DFT results

Q: What does HSE give for Zn₂P₂S₆ [No. 148]?
A: The electronic permittivity is 5.74, the refractive index is 2.40, the birefringence is 0.510, the reflectance below the gap is 0.169 and the electronic polarisability is 28.8 Å³ per formula unit.

Q: What does r²SCAN give for the Ag 3d core level of chalcopyrite AgInSe2 [I-42d] (reference: silver, in space group 225)?
A: The binding energy from the valence band top is 367.43 eV, the binding energy shift is -0.87 eV, the initial state part of the shift is -1.71 eV and the screening part of the shift is 0.84 eV.

Q: What does r²SCAN give for NaNiH₃ [No. 221]?
A: The rms displacement along one axis at 298 K (Na) is 0.096 Å, the rms displacement along one axis at 298 K (Ni) is 0.068 Å and the rms displacement along one axis at 298 K (H) is 0.142 Å.

Q: What does r2SCAN+U+rVV10 give for CsNiCl₃ [No. 194] (calculated at 300 K)?
A: The frequency below which heat is carried in 100 nm grains (50%) is 82 cm-1 and the frequency below which heat is carried in 100 nm grains (90%) is 176 cm-1.

Q: What does r2SCAN+rVV10 give for Cu(SCN)₂ [No. 2] (remark: without LO-TO splitting)?
A: The highest zone-center phonon is 2159 cm⁻¹.

Q: What does r2SCAN and r2SCAN+rVV10 give for InTe [No. 187]?
A: The refractive indices for light polarised (across c) is 2.960 and the refractive indices for light polarised (along c) is 2.851.

Task: estimate the r2SCAN+rVV10 result for Ba(O₂)₅ [No. 124] (remark: In frozen waves, with the same functional and other k-points, the mode nearest to the one at 5 cm⁻¹ lies at 16, so that frequency is doubtful).
Answer: percent change of axes for 1 percent of volume (a) 0.35 and percent change of axes for 1 percent of volume (c) 0.30

Q: What does HSE06 + SOC give for CdIn4P4Se [R3m]?
A: The undoped conductivity over relaxation time (a, 900 K) is 0.0022 ×10¹⁸ per Ω m s and the undoped conductivity over relaxation time (c, 900 K) is 0.0019 ×10¹⁸ per Ω m s.

Q: What does r²SCAN give for Na₂Dy₂B₂TeO₁₀ [No. 14] (calculated at 600 K)?
A: The lattice thermal conductivity within one 100 nm grain (a) is 1.3 W/(m K), the lattice thermal conductivity within one 100 nm grain (b) is 1.6 W/(m K) and the lattice thermal conductivity within one 100 nm grain (c) is 1.9 W/(m K).

Task: estimate the r2SCAN + SOC result for holes in SrYSi4N7 [P63mc].
Answer: Seebeck coefficient at 600 K (doping 1e+18 per cm³) 749 μV/K, Seebeck coefficient at 600 K (doping 1e+19 per cm³) 551 μV/K, Seebeck coefficient at 600 K (doping 1e+20 per cm³) 353 μV/K and Seebeck coefficient at 600 K (doping 1e+21 per cm³) 156 μV/K

Q: What does r²SCAN give for Ag2GeS3 [Cmc21]?
A: The isochoric specific heat at 298 K is 0.358 J/(g K).

Q: What does r²SCAN give for LaTiSbO₆ [No. 149]?
A: The highest phonon frequency is 714 cm-1, the highest longitudinal phonon frequency at gamma is 714 cm-1, the mean phonon frequency is 363 cm-1, the Debye temperature of the mean phonon frequency is 696 K, the widest phonon gap is 14 cm-1 and the zero point energy is 67.4 meV/atom.

Task: estimate the HSE06 + SOC result for holes in SrNb6O16 [Amm2].
Answer: Seebeck coefficient at 300 K (doping 1e+18 per cm³) 654 μV/K, Seebeck coefficient at 300 K (doping 1e+19 per cm³) 455 μV/K, Seebeck coefficient at 300 K (doping 1e+20 per cm³) 257 μV/K and Seebeck coefficient at 300 K (doping 1e+21 per cm³) 68 μV/K

Task: estimate the r2SCAN and HSE06 result for Gd₃Y₅O₁₂ [No. 1] (remark: signs depend on the cell's orientation).
Answer: piezoelectric strain coefficient (d31) 0.0 pC/N, piezoelectric strain coefficient (d32) 0.0 pC/N, piezoelectric strain coefficient (d33) 0.1 pC/N, piezoelectric strain coefficient (d34) 0.1 pC/N, piezoelectric strain coefficient (d35) 0.1 pC/N and piezoelectric strain coefficient (d36) 0.0 pC/N

Q: What does r2SCAN + SOC give for orthorhombic BaCu₂S₂?
A: The undoped conductivity over relaxation time (900 K) is 0.0025 ×10¹⁸ per Ω m s.

Q: What does r2SCAN + SOC give for holes in Hg₂CdSe₃ [No. 9] (remark: The undoped crystal's own electrons and holes change the coefficient by 10 μV/K or more up to 10¹⁹ per cm³ at 300 K, up to 10²⁰ at 600 K and up to 10²⁰ at 900 K, and the second set's often at heavier doping and lower temperature too. Those values, of which some even have their sign reversed, hang on the gap, and on giving electrons and holes the same relaxation time. r2SCAN can close a real gap)?
A: The Seebeck coefficient at 900 K (doping 1e+18 per cm³) is -54 μV/K, the Seebeck coefficient at 900 K (doping 1e+19 per cm³) is -13 μV/K, the Seebeck coefficient at 900 K (doping 1e+20 per cm³) is 207 μV/K and the Seebeck coefficient at 900 K (doping 1e+21 per cm³) is 123 μV/K.